Calculated properties

* tetragonal CuNi4Mo (No. 97): HSE06 density of states within about 0.2 eV of the Fermi level 0.534 states/eV per atom